1. monoclinic ZnWO$_4$ [P2/c, no. 13], vanadium-for-W substitution, 1 in 4: DFT-PBE (remark: doubtful) substitutional energy 1.74 eV
2. Hf2ZrTiN4 [P2/m], Nb substituting for Ti, 1 in 4: SCAN (remark: doubtful: it includes the strain energy of another functional's geometry) substitutional energy 1.28 eV
3. Zr3TaAl2C2 [P3m1], B substituting for C (next to 6 Zr), 1 in 8: DFT-PBEsol substitutional energy 1.47 eV
4. tetragonal TiAu$_2$ [I4/mmm, no. 139], Zr-for-Ti substitution, 1 in 9: DFT-r2SCAN (remark: doubtful: it includes the strain energy of another functional's geometry) substitutional energy -0.44 eV
5. rhombohedral InF$_3$ [R-3c, no. 167], Ga-for-In substitution, 1 in 8: DFT-r2SCAN substitutional energy -0.24 eV
6. monoclinic Hf$_5$C$_2$N$_3$ [C2/m, no. 12], B-for-C substitution, 1 in 6: DFT-PBE (remark: doubtful: it includes the strain energy of another functional's geometry) substitutional energy 1.17 eV
7. Ga2AlAs3 [Cm], Zn substituting for Ga, 1 in 10: PET-OMAD-S+D3(BJ) (machine-learned potential) substitutional energy 0.65 eV
8. trigonal ordered In$_{0.5}$Ga$_{0.25}$Al$_{0.25}$Sb [P3m1, no. 156], Pb-for-In substitution (site 1 of 2), under -2.4% of biaxial strain in the (0001) plane (on the ordered crystal's own axes), 1 in 8: PET-OMAD-S (machine-learned potential) substitutional energy 0.77 eV
9. MgZn5O6 [Cm], Ag substituting for Zn (site 5 of 5), 1 in 15: DFT-PBE substitutional energy 3.84 eV
10. cubic NbAl$_{12}$ [Im-3, no. 204], Ga-for-Al substitution, 1 in 24: DFT-PBEsol substitutional energy -0.03 eV
11. rutile VO$_2$, W-for-vanadium substitution, under +1.6% of biaxial strain in the (001) plane, 1 in 8: WC (remark: doubtful: it includes the strain energy of another functional's geometry) substitutional energy 0.88 eV
12. PdTa$_2$S$_3$Se$_3$, Bi-for-Se substitution (site 1 of 3) in a sheet, 1 in 9: DFT (LDA) (remark: doubtful: it includes the strain energy of another functional's geometry) substitutional energy 1.35 eV
13. monoclinic TiVSiGe [Pm, no. 6], Ga-for-Ge substitution, under -0.8% of biaxial strain in the (010) plane (on the ordered crystal's own axes), 1 in 6: PET-OMAD-S (machine-learned potential) substitutional energy -0.02 eV
14. monoclinic ordered Ga$_{0.2}$Al$_{0.8}$P [Cm, no. 8], Ge-for-Al substitution (site 1 of 2), 1 in 12: r²SCAN+rVV10 (remark: doubtful: it includes the strain energy of another functional's geometry) substitutional energy 2.39 eV
15. In2GaP2Bi [P3m1], Sn substituting for Bi, 1 in 4: vdW-DF-cx (remark: doubtful: it includes the strain energy of another functional's geometry) substitutional energy -0.12 eV
16. trigonal Hf$_2$ZrS$_5$Se [P3m1, no. 156], Cl-for-Se substitution, 1 in 4: r²SCAN+D3(BJ) substitutional energy -0.46 eV
17. triclinic ordered Sb$_2$Se$_{1.5}$Te$_{1.5}$ [P-1, no. 2], Cl-for-Se substitution (6-fold site), 1 in 9: r²SCAN+rVV10 (remark: doubtful: it includes the strain energy of another functional's geometry) substitutional energy -0.42 eV
18. ZrTa4C5 [C2/m], Mo substituting for Ta (site 2 of 2), 1 in 12: r²SCAN+SOC (remark: doubtful: it includes the strain energy of another functional's geometry) substitutional energy 1.55 eV
19. Ta2O5 [Cmmm], F substituting for O (site 3 of 3), 1 in 20: DFT-PBE substitutional energy 0.47 eV
20. monoclinic TaNb$_2$CN$_2$ [C2, no. 5], P-for-C substitution, under +2.4% of biaxial strain in the (100) plane (on the ordered crystal's own axes), 1 in 4: DFT-PBEsol (remark: doubtful: it includes the strain energy of another functional's geometry) substitutional energy 0.41 eV
21. orthorhombic LaBi$_2$ [Cmce, no. 64], Y-for-La substitution, 1 in 8: DFT-PBEsol substitutional energy 0.44 eV
22. A15 Mo$_3$Os, Ru-for-Os substitution, 1 in 8: DFT-PBEsol substitutional energy 0.14 eV
23. Ga4PAs2Sb [R3m], Ge substituting for Sb, 1 in 4: DFT-PBEsol (remark: doubtful) substitutional energy 0.05 eV
24. AuInTe2 [R3m], As substituting for Te (next to 3 Au and 1 In), 1 in 14: DFT (LDA) (remark: doubtful: it includes the strain energy of another functional's geometry) substitutional energy 0.12 eV
25. InGa2As2Sb [P3m1], Bi substituting for Sb, 1 in 4: DFT-PBE (remark: doubtful: it includes the strain energy of another functional's geometry) substitutional energy 0.47 eV
26. InGaSeTe [P3m1], Sb substituting for Te (next to 3 Ga), 1 in 8: PBE+D3(BJ) (remark: doubtful) substitutional energy 1.14 eV
27. skutterudite FeSb$_3$, Bi-for-Sb substitution, 1 in 24: MACE-MPA-0 (machine-learned potential) substitutional energy 0.36 eV
28. trigonal CaAl$_2$Ge$_2$ [P-3m1, no. 164], Ga-for-Al substitution, 1 in 12: DFT (LDA) (remark: doubtful: it includes the strain energy of another functional's geometry) substitutional energy 0.26 eV
29. monoclinic ordered CdS$_{0.8}$Se$_{0.2}$ [Cm, no. 8], Mn-for-Cd substitution (site 3 of 5), 1 in 15: WC (remark: doubtful: it includes the strain energy of another functional's geometry) substitutional energy 0.28 eV
30. monoclinic PtNiAl$_3$ [Cm, no. 8], Zn-for-Al substitution (next to 6 Al, 2 Ni and 3 Pt), under -0.5% of biaxial strain in the (11-20) plane, 1 in 18: DFT-PBE (remark: doubtful: it includes the strain energy of another functional's geometry) substitutional energy 0.91 eV
31. PtTe2 [P-3m1], I substituting for Te, 1 in 18: r²SCAN+D3(BJ) substitutional energy 0.46 eV
32. monoclinic ordered Ge$_{0.25}$Si$_{0.75}$O$_2$ [P2/m, no. 10], Al-for-Ge substitution, 1 in 4: BLYP (remark: doubtful: it includes the strain energy of another functional's geometry) substitutional energy -3.35 eV